DFT-HSE06 run on SiO₂ film on the Si(110) substrate, Si atom (bonded to 4 O at 1.59 to 1.63 Å; bonded to the added O; 4.3 Å into the amorphous SiO2 from the interface) at a Si dangling bond (backed by three O) with added OH (charge 0; 4.5 Å into the amorphous SiO2 from the interface) in a stack (remark: one small model of the interface) finished: ground-state IAO charge of Si = 1.84 e
DFT-HSE06 run on ZrO₂/SiO₂/Si(001), Si atom (bonded to 1 O at 1.64 Å and 2 Si at 2.33 to 2.34 Å; 0.0 Å from the defect's centre; 0.5 Å into the Si from the Si/SiO2 interface at the channel's lower face) at a Si dangling bond (backed by two Si and one O) (charge 0; spin moment 1 μB; 0.5 Å into the Si from the Si/SiO2 interface at the channel's lower face) in a stack (remark: one small model of the interface) finished: ground-state IAO charge of Si = 0.53 e